Computed values

P-AuBr by PBE+D3 → average electron effective mass 0.61 mₑ
SnSSe, free-standing 2D crystal, +1.5% in-plane uniaxial strain perpendicular to the shortest lattice vector by MS2 → average electron effective mass 0.37 mₑ
SnGe3TeSe3 (space group Pm, no. 6), +1.6% biaxial strain parallel to (001) by LDA → average electron effective mass 0.23 mₑ
In4Te2SeS (space group Pm) by PBE+D3(BJ) (remark: doubtful: the gap is so narrow that the bands may be inverted) → average electron effective mass 0.07 mₑ
Pb4SSeTe2 (space group R3m, no. 160), (0001)-plane biaxial strain: +3%, cell clamped out of plane by LDA → average electron effective mass 0.12 mₑ
marcasite FeS2, +1.5% biaxial strain parallel to (001) by GGA-PBE → average electron effective mass 1.49 mₑ
Na2La2Zr3O10 (space group I4/mmm) by r2SCAN+D3(BJ) → average electron effective mass 1.14 mₑ
BiNa3O4 (space group I-42m, no. 121) by r²SCAN → average electron effective mass 0.53 mₑ